DFT results

Compound  Symmetry  System  Theory  Remark  ΔE_f [eV]
La4Pt3Au  #25  neutral antisite Pt on the La sublattice (next to 7 Pt), 32-atom cell, chemical potentials of the pure elements  MACE-MPA-0 (machine-learned potential)  -  2.12
La2Pt2Au  #127  neutral antisite Au on the La sublattice, 30-atom cell, chemical potentials of the pure elements  r2SCAN+SOC  doubtful: it includes the strain energy of another functional's geometry  2.69